According to r²SCAN molecular dynamics, the recoil ejection of F from the surface of initially bare α-quartz SiO2(0001), closed by siloxane bridges, then modified (added HF: 0.7 per nm²) (PKA: outermost F with 1 F–Si bond to the surface, E_PKA = 8.162 eV, direction: outward normal, cell: 1.44 nm², temperature: 0 K, one trajectory) has a max. F restoring force of 5.28 eV/Å, a fluorine height increase Δh at peak force of 0.45 Å, an ejection angle from the surface normal as the F clears the surface of 16 °, a lateral KE of the ejected F as it comes clear of 0.05 eV, a slab KE as F clears the surface of 0.35 eV and a largest slab-atom displacement at the moment the ejected F comes clear of 0.58 Å.
At the r²SCAN molecular dynamics level, the recoil ejection of F from the surface of surface obtained by adding 6.8 HF units per nm² to clean Si(100) with p(2×2) dimer buckling (PKA: outermost F with 1 F–Si bond to the surface, E_PKA = 8.629 eV, direction: outward normal, cell: 1.18 nm², temperature: 0 K, one trajectory) shows a max. F restoring force of 4.42 eV/Å, a fluorine height increase Δh at peak force of 0.54 Å, an ejection angle from the surface normal as the F clears the surface of 34 °, a lateral KE of the ejected F as it comes clear of 0.28 eV, a slab KE as F clears the surface of 0.54 eV and a largest slab-atom displacement at the moment the ejected F comes clear of 1.15 Å.
At the r²SCAN molecular dynamics level, the recoil ejection of F from the surface of surface obtained by adding 4.6 F atoms per nm² to bare Cu(111) (4.279 eV F recoil perpendicular to and away from the surface, outermost site, 3 F–Cu surface bonds, cell area 0.66 nm², 0 K, one run) (remark: the fragment may still share charge with the slab where its flight was stopped) shows a max. F restoring force of 2.40 eV/Å, a fluorine height increase Δh at peak force of 0.80 Å, an ejection angle from the surface normal as the F clears the surface of 1 °, a lateral KE of the ejected F as it comes clear of 0.00 eV, a slab KE as F clears the surface of 0.06 eV and a largest slab-atom displacement at the moment the ejected F comes clear of 0.11 Å.
At the r²SCAN molecular dynamics level, the recoil ejection of F from the surface of Si0.5Ge0.5(100)-(2×1), with one H on each dimer atom, then modified (H replaced by F: 1.6 per nm²) (kick along the outward normal to the F atom, which has 1 F-Si bond to the surface and is outermost, 1.22 nm² cell at 0 K, one trajectory after a recoil of 6.783 eV) shows a max. F restoring force of 3.88 eV/Å, a fluorine height increase Δh at peak force of 0.45 Å, an ejection angle from the surface normal as the F clears the surface of 15 °, a lateral KE of the ejected F as it comes clear of 0.06 eV, a slab KE as F clears the surface of 0.36 eV and a largest slab-atom displacement at the moment the ejected F comes clear of 0.45 Å.
At the r²SCAN molecular dynamics level, the recoil ejection of F from the surface of fluorinated α-Al2O3(0001), with 5.1 terminal F and 5.1 bridging F per nm² (PKA: outermost F with 1 F–Al bond to the surface, E_PKA = 8.106 eV, direction: outward normal, cell: 1.37 nm², temperature: 0 K, one trajectory) shows a max. F restoring force of 4.88 eV/Å, a fluorine height increase Δh at peak force of 0.45 Å, an ejection angle from the surface normal as the F clears the surface of 11 °, a lateral KE of the ejected F as it comes clear of 0.02 eV, a slab KE as F clears the surface of 0.44 eV and a largest slab-atom displacement at the moment the ejected F comes clear of 0.34 Å.